DFT results

TiGe4O10 (P-1, #2), put: acceptor, on: cation, density: 16, kelvin: 300, level: hse06-edges / py-sc-fermi, on r²SCAN's energies with HSE06's band edges / log10 of the free holes per cm³ at 300 K 9.6 / Fermi level at 300 K, above the valence-band top 0.60 eV